formula  space group  functional  result
Al2PdPt  #225  linear response in PBEsol  EPC constant λ 0.66
In4NiSr  #63  phonons alone in r2SCAN, at 300 K  r2SCAN electron mean free path at 300 K 10.4 nm
MgSnTe2  #156  r2SCAN+rVV10  mass density 4.90 g cm⁻³; cohesive energy (E_coh) 3.17 eV atom⁻¹
KNbO4Sr  #129  a learned potential, harmonic, on a structure that the potential relaxed and DFT didn't  lowest zone-center optical phonon frequency (MLIP, imaginary shown as negative) 33 1/cm; ω_max(Γ) (MLIP, no LO-TO splitting) 816 1/cm; lowest phonon frequency at cell-doubling wavevectors from a machine-learning potential (negative if imaginary) 22 1/cm; wavenumber of the largest imaginary mode from a machine-learned force field (written as negative, 0 if absent) 0 1/cm; highest phonon wavenumber calculated with a machine-learning force field 899 1/cm; mean phonon frequency ⟨ω⟩ (MLIP) 297 1/cm
Br2Pb2Se  #62  r2SCAN+rVV10  mass density 7.11 g cm⁻³; E_hull (compound itself excluded from the hull) 36 meV atom⁻¹; cohesive energy (E_coh) 3.24 eV atom⁻¹
Hf2In2LuNb3  #123  r2SCAN+rVV10  maximum local moment m_max 0.13 μB; magnetic polarization J 0.01 T; magnitude of the spin polarization at the Fermi level 0.0 %; energy of the lowest non-ferromagnetic order relative to the ferromagnetic state 9 meV per magnetic atom
PON  P2221  r2SCAN  calculated band gap 5.94 eV
CsRh2Si2  #139  r2SCAN+rVV10  net magnetization 0.00 μ_B/atom